Computed values

Ta5PtZn2 [No. 115], neutral Va_{Zn} center, Zn-rich growth conditions by r2SCAN -> formation energy 2.93 eV
Cs2PbSe2 [P21/c], neutral Se vacancy, Se-rich by r2SCAN+rVV10 -> formation energy 2.12 eV
half-Heusler ScPtSb [F-43m], neutral Pt vacancy, Pt-rich by r2SCAN -> formation energy 2.40 eV
Ba4Sb2Te [No. 122], neutral Va_{Te} center, Te-rich growth conditions by r2SCAN+rVV10 -> formation energy 4.66 eV
FeNiPt [No. 62], neutral Va_{Fe} center, Fe-rich growth conditions by r2SCAN -> formation energy 2.09 eV
Zn5P2Se2 [No. 115], neutral Va_{Zn} center, Zn-rich growth conditions by r2SCAN+rVV10 -> formation energy 0.53 eV
SrPbTe2 [No. 141], neutral Va_{Te} center, Te-rich growth conditions by r2SCAN+rVV10 -> formation energy 3.33 eV
ScZrN2 [No. 166], neutral Va_{N} center, N-rich growth conditions by r2SCAN -> formation energy 4.24 eV
Zr8Rh4B19 [No. 164], neutral Va_{Zr} center, Zr-rich growth conditions by r2SCAN -> formation energy 4.90 eV
Ba4As2Te [Cc], neutral Te vacancy, Te-rich by r2SCAN+rVV10 -> formation energy 4.59 eV
RbBaSbO4 [No. 19], neutral Va_{O} center, O-rich growth conditions by r2SCAN -> formation energy 2.21 eV
LaMoN3 [No. 161], neutral Va_{N} center, N-rich growth conditions by r2SCAN -> formation energy 1.09 eV
RuIrSbTeS2 [P21], neutral Te vacancy, Te-rich by r2SCAN+rVV10 -> formation energy 4.27 eV
LiMoO2 [No. 59], neutral Va_{Mo} center, Mo-rich growth conditions by r2SCAN+U -> formation energy 1.80 eV
Zr6RhGa2 [No. 189], neutral Va_{Ga} center, Ga-rich growth conditions by r2SCAN -> formation energy 3.39 eV
Ti3Ge2N2 [No. 194], neutral Va_{Ge} center, Ge-rich growth conditions by r2SCAN -> formation energy 0.37 eV
(AsH3)(H2S)3(As4S4)4 [P1], neutral As vacancy, As-rich by r2SCAN+rVV10 -> formation energy 0.83 eV
LiFe2Ir4Ga [No. 123], neutral Va_{Fe} center, Fe-rich growth conditions by r2SCAN -> formation energy 2.68 eV
ScAl [No. 82], neutral Va_{Sc} center, Sc-rich growth conditions by r2SCAN -> formation energy 0.52 eV
HfZrC [No. 216], neutral Va_{C} center, C-rich growth conditions by r2SCAN -> formation energy 3.46 eV
Ca16Si3Sb2Te7 [No. 6], neutral Va_{Te} center, Te-rich growth conditions by r2SCAN+rVV10 -> formation energy 4.39 eV
LiMg7AlV6O15 [No. 1], neutral Va_{V} center, V-rich growth conditions by r2SCAN+U -> formation energy 0.78 eV
L10 silver antimony ditelluride, neutral Va_{Te} center, Te-rich growth conditions by r2SCAN+rVV10 -> formation energy 0.73 eV
chalcopyrite silver aluminium telluride, neutral Va_{Al} center, Al-rich growth conditions by r2SCAN+rVV10 -> formation energy 3.29 eV